compound & space group & system & method & remark & result \\
\hline
rhombohedral CaPtBr6 & R-3, #148 & - & GGA-PBEsol & - & softest optical mode frequency at q = 0 (negative if unstable) 59.56 cm⁻¹ \\
tetragonal Ni5Al4Si & P4/mmm, #123 & - & SevenNet-0 (machine-learned potential) & - & softest optical mode frequency at q = 0 (negative if unstable) 72.65 cm⁻¹ \\
tetragonal ScPt2Ni & P4/mmm, #123 & - & optPBE-vdW & - & softest optical mode frequency at q = 0 (negative if unstable) 101.7 cm⁻¹ \\
monoclinic ordered In2S0.5Se0.5 & C2/m, #12 & +2% biaxial strain parallel to (001), zero out-of-plane strain & r²SCAN & - & softest optical mode frequency at q = 0 (negative if unstable) 37.96 cm⁻¹ \\
trigonal PbCdSSe & P3m1, #156 & - & GGA-PBEsol & - & softest optical mode frequency at q = 0 (negative if unstable) 40.69 cm⁻¹; orientationally averaged electronic relative permittivity εr,∞ 9.628; directionally averaged long-wavelength refractive index 3.103 \\
trigonal manganese thiogallate & P-3m1, #164 & - & rVV10 & not the ground state & softest optical mode frequency at q = 0 (negative if unstable) 38.68 cm⁻¹ \\
Y2ScGaN4 & Pmmm & - & PET-MAD-S 1.6 (machine-learned potential) & - & softest optical mode frequency at q = 0 (negative if unstable) -177.6 cm⁻¹ \\
cubic Ba2ZrPbO6 & Fm-3m, #225 & +0.5% uniaxial strain parallel to [111] & r²SCAN & - & softest optical mode frequency at q = 0 (negative if unstable) -78.92 cm⁻¹; orientationally averaged electronic relative permittivity εr,∞ 4.736; directionally averaged long-wavelength refractive index 2.176; birefringence (ne − no) 0.005 \\